Computed values

Calculations on substitutional tellurium on the tantalum site (Te$_{Ta}$) in ferroelectric TaLiO$_3$ (R3c) (25% Te doping) with HSE06 (remark: doubtful: the cell isn't fully relaxed) yield a calculated widest gap near the Fermi level of 2.628 eV, a calculated gap between filled and empty levels of 0.659 eV, a net spin moment of the cell of 1 μB and a largest spin moment on one atom of 0.173 μB. Measurements on undoped TaLiO3 (R3c) find a band gap of 4.7 eV.
Calculations on InSc$_2$Mg(1 1 0) surface (Pmmm) (10.3 Å thick film) with r2SCAN yield a density of states within about 0.2 eV of the Fermi level of 1.205 states/eV per atom.
With PBEsol, we obtain for a neutral Bi vacancy in Hf3B2Bi (P63/mmc) (36-atom cell) a density of states within about 0.4 eV of the Fermi level of 0.409 states/eV per atom.
Calculations on the (11-20) surface of SrZn2In (R3m) (6.6 Å film) with rev-vdW-DF2 (remark: doubtful: it includes the strain energy of another functional's geometry) yield a surface energy of 0.74 J/m².
Calculations on V$_2$Ba$_2$O$_5$ (P4/mmm) with r2SCAN yield a density of states within about 0.4 eV of the Fermi level of 0.537 states/eV per atom.
With r2SCAN, we obtain for Sb₂OSSe (C2/m) (remark: doubtful: it includes the strain energy of another functional's geometry) a formation energy of -0.69 eV per atom.
Calculations on Rh4NiSi2 (R-3m) with PBEsol yield a lattice constant a of 4.023 Å and a lattice constant c of 19.67 Å.
Calculations on a neutral germanium-site vacancy (V$_{Ge}$) (site 11 of 15) in Ge$_{15}$C (P1) (supercell size: 32 atoms, chemical potential limit: C-rich) with r2SCAN (remark: doubtful: a label or description may not fit the structure that was computed) yield a formation energy of 2.46 eV.
With PBEsol, we obtain for Pd$_3$Mo (I4/mmm) a density of states within about 0.2 eV of the Fermi level of 0.766 states/eV per atom and a mean Fermi velocity of 3.748 10⁵ m/s.
Calculations on Ga$_2$In$_2$Ba (I4/mmm) with r2SCAN yield a volume of 26.0 Å³ per atom.
Calculations on Mo substituting for Hf (3-fold site) in Hf4SeS (P-6m2) (1 in 16) with PBEsol yield a substitution energy of 2.00 eV.
With HSE06+D3, we obtain for SnHf$_2$Se$_6$ (C2/m) a calculated smallest direct gap of 1.474 eV.
With optB88-vdW, we obtain for a neutral tungsten-site vacancy (V$_{W}$) (site 2 of 3) in W$_3$NbS$_3$Se$_5$ (Cm) (24-atom host supercell, chemical potentials taken from the elemental phases) (remark: doubtful: it includes the strain energy of another functional's geometry) a formation energy of 3.43 eV.
With LDA, we obtain for a neutral interstitial hydrogen atom (H$_{i}$) in Al$_5$Ti (Cmmm) (36 atoms per supercell) a density of states within about 0.4 eV of the Fermi level of 0.562 states/eV per atom.
With PBEsol, we obtain for an ultrathin sheet of PtNbS$_2$Se$_2$ (Pm) (layer count 2) a density of states within about 0.2 eV of the Fermi level of 0.535 states/eV per atom.
With HSE06, we obtain for AgKSe(1 0 0) surface (P4/nmm) (13.3 Å thick film) a calculated band gap of 1.40 eV.